Calculated properties

HfO2 (Pca21), complex of silicon on the hafnium site and yttrium on the hafnium site, charge 0, spin 1/2, about C1 symmetry, nucleus: Hf with 7 O at 1.99 to 2.24 Å, 1.99 Å from the atom with the most spin / PBEsol on HSE06 geometries (remark: a lower, rearranged state exists; the electron may be partly the host's own; the isotropic part lacks core polarization) / A_iso(¹⁷⁷Hf): -18.5 MHz / ¹⁷⁷Hf anisotropic hyperfine parameter b (A∥ = a + 2b): -0.42 MHz